formula	case	functional	remark	result
B_Si + H near the Si3N4/Si(001) interface	3.8 Å into the Si from interface 1	DFT (r2SCAN)	one site in one model; not checked against measurements	dissociation energy to release a free H atom with the Fermi level at the VBM of Si (positive if bound) 2.67 eV; binding energy Eb with respect to a free H atom (EF at Si mid-gap, Eb > 0 if bound) 2.29 eV; E_bind (isolated H atom reference, EF = E_CBM(Si), > 0 if bound) 1.91 eV
gaseous SO	name: sulfur monoxide	binary-encounter-Bethe (BEB) theory on Hartree-Fock orbitals with an ωB97M-V threshold	this method missed its lab check	total electron-impact ionization cross section at the peak 4.42 Å²